Simulation summary

the reaction CoCp2* → Co(cyclo[CCHCHCHCH])(Cp)* + H* on Co/Si-terminated CoSi(100) precovered with 14.1 Si per nm² (1.56 nm² cell) was studied in rev-vdW-DF2, where its C-H distance in the transition state (breaking bond) equals 1.54 Å, its magnitude of the transition state's imaginary frequency (rigid slab) equals 570 cm-1, its net Bader charge on the adsorbate in the transition state equals -0.67 e and its zero-point correction to the forward barrier equals -0.13 eV. aqueous-phase scission of the silicon–germanium bond in SiF$_{3}$-Ge(SiH$_{3}$)$_{3}$ (a molecular model for SiGe) by the F⁻ ion (3 further explicit waters, etchant at 1 mol/L, an alternative to the lowest path found, associative path) was studied in LC-ωPBE-D3(BJ)/SMD//B3LYP-D4 (remark: this method missed its lab check; rough, as a constrained structure stands in for a saddle; ωB97M-V's barriers for Ge and SiGe are far above those from measured etch rates), where its Gibbs energy barrier at 25 °C (largest rise from the reactants or any minimum reached first) equals 41.9 kJ/mol. Within r2SCAN molecular dynamics, one impact of a neutral 25 eV Ar atom on α-cristobalite SiO$_{2}$(101) at 4.9 single silanols nm⁻² after addition of HCl (2.5 nm⁻²) (incident along the normal, on a line that passes 1.64 Å from O 0.3 Å below the top and 1.97 Å from H at the top, slab at 0 K) (remark: not checked against measurements; one trajectory, not a mean) is found to have an exit angle of the reflected Ar (from the normal) of 50 degrees and a scattering angle of the reflected Ar (from its incident direction) of 130 degrees. Within r2SCAN+rVV10, BCl$_{3}$ on fluorinated α-Al$_{2}$O$_{3}$(0001) (5.1 terminal and 5.1 bridging F per nm²) (coverage 0.73 per nm², reacted: split into BCl2 (on F) and Cl (on Al), 1 B-Cl bond opened) (remark: not checked against measurements; other products may be lower) is found to have a reactive adsorption energy from the gas (negative if exothermic) of -0.96 eV.